crystal & symmetry & system & functional & result & expt. \\
\hline
Mo$_2$TeSe$_3$ & P3m1 & - & r2SCAN+rVV10 & shear modulus 34 GPa; Young's modulus 82 GPa & - \\
ScHf$_4$N$_4$ & I4/m & - & the bands' velocities (r2SCAN, with PBEsol's spin-orbit correction) & plasma energy in r2SCAN, with any correction for spin-orbit coupling 4.08 eV & - \\
Hf$_4$PdC$_3$ & R$\bar{3}$m & compare: mixture & RPBE & volume in RPBE 14.58 Å³ per atom; formation energy in RPBE -0.799 eV per atom & - \\
CuHf$_4$N$_3$ & R$\bar{3}$m & - & r2SCAN+rVV10 & density 13.02 g/cm³; energy above competing phases 88 meV/atom; cohesive energy 7.14 eV/atom; states at Fermi level 0.25 per eV per atom & - \\
Tb$_5$S$_7$ & C2/m & (20$\bar{3}$) face & r2SCAN+rVV10 & surface energy 0.9 J/m² & - \\
Sc$_8$C$_2$N$_3$ & C2/m & - & r2SCAN & volume 15 Å³ per atom & - \\
Cu$_2$GeTe$_3$ & Imm2 & - & r2SCAN+rVV10 & density 6.11 g/cm³; energy above competing phases 15 meV/atom; cohesive energy 3.40 eV/atom; states at Fermi level 0.15 per eV per atom & Cu2GeTe3 (phase not stated): density 5.92 g/cm³ \\
ZnSbO2Cl & P21/c & no spin & r2SCAN+rVV10 & formation energy -1.4 eV per atom & - \\
BaLaF5 & P21/c & - & r2SCAN & magnetic moment 0.0 μB per atom & - \\
CaZnO$_2$ & Pmc2$_1$ & - & an optimally tuned hybrid with spin-orbit coupling & theoretical band gap 4.5 eV & - \\
ThHf$_4$N$_6$ & Cmcm & - & r2SCAN+rVV10 & bulk modulus 243 GPa & - \\
BaCuTeF & P4/nmm & (101) surface & r2SCAN & surface energy 0.4 J/m² & - \\
MgNiGe & Pnma & (101) surface, no spin & r2SCAN & surface energy 1.1 J/m² & - \\
RbSm(CO$_3$)$_2$ & C2/c & - & a fit to the RPA's screening (on r2SCAN's bands) & inverse range of the screening 1.38 Å⁻¹ & - \\
Th5SbTe4 & I4/m & - & r2SCAN+rVV10 & formation energy -1.2 eV per atom & - \\
Ca9Bi3N2 & P-3m1 & (01-12) surface & r2SCAN & surface energy 0.7 J/m² & - \\